Calculated properties

## NbS$_{5}$Se$_{3}$W$_{3}$ (space group Pm, #6), +0.75% equibiaxial strain in (001)
PBE+D3(BJ) results
elastic strain energy: 1.424 meV atom⁻¹
average in-plane stress (tensile positive): 1.831 GPa